DFT results

formula  space group  system  theory  remark  work function [eV]
TiH2  -  (101)-oriented film, ≈8 Å thick, H → Cl substitution at the outermost H sites  LDA  -  4.13
NiPdGe2  Pmc2_1, No. 26  (0 1 0) slab, d_slab = 11.9 Å  r²SCAN  -  4.28
orthorhombic PtGe  -  (1 0 0) slab, d_slab = 8.7 Å  PBE+rVV10L  -  4.87
PdTa2S6  C2/m, No. 12  2D slab, 2L  LDA  -  5.85
CoRe3  -  (10-10)-oriented film, with a thickness of about 9 Å  r²SCAN  -  4.72
Ti2ZrN3  Immm, No. 71  (0 1 0) slab, d_slab = 6.6 Å  LDA  -  3.16
B2 AlCo  Pm-3m, No. 221  (1 1 0) slab, d_slab = 10.0 Å  PBE  -  4.86
ordered Zr0.5Hf0.5N  P4/mmm, No. 123  (1 1 0) slab, d_slab = 11.3 Å  PBEsol  -  2.36
SnP3  R-3m  (10-11) surface, 10.9 Å film  PBE+D3  -  4.25
TaYSe6  Pm, No. 6  2D slab, 1L  LDA  doubtful  5.70
RuWO4  Cmmm, No. 65  (1 0 0) slab, d_slab = 10.1 Å  PBEsol  -  5.59
Ni2LaP2  I4/mmm, No. 139  (1 0 0) slab, d_slab = 4.0 Å  PBE  -  3.53
Ta2C  R-3m  (10-11) surface, 13.2 Å film  r²SCAN+SOC  doubtful: the cells may differ in a second way, such as a distortion that only some of them made, so their differences needn't come from the stated change  4.22
AgMg2Li  Fm-3m, No. 225  (1 1 0) slab, d_slab = 9.4 Å  r²SCAN+rVV10  -  3.99
CuSnO2  P4mm, No. 99  2D slab, 3L  PBE+D3(BJ)  doubtful  5.17
InPb  -  (010) film, about 10 Å thick ({110} on the underlying cubic axes), with Tl for the outermost In  PBEsol  -  3.79